Simulation summary

Formula  Space group  Functional  ΔHf [eV atom⁻¹]
NaCuMnS₂  Fdd2, orthorhombic  r2SCAN  -0.9
Mn₅AlTe₈  P3m1, trigonal  r2SCAN+rVV10  -0.5